DFT-r2SCAN predicts that an O atom (bonded to 2 Ga and 1 Zn; 2.74 Å from the defect) at an O vacancy (charge 0; the missing O was bonded to 2 Ga and 1 Zn; nearest metals Zn at 1.3 Å, Ga at 1.6 Å, Ga at 1.7 Å, Ga at 3.5 Å and In at 3.8 Å) in amorphous InGaZnO4 of low density (4.75 g/cm³) (remark: not checked against measurements; a learned potential made the glass; with the core hole its sign may differ) has a ΔE_B(O 1s, initial state) with respect to the pristine-film O average of 0.19 eV and a defect-induced initial-state shift in the O 1s binding energy of the same atom of 0.06 eV.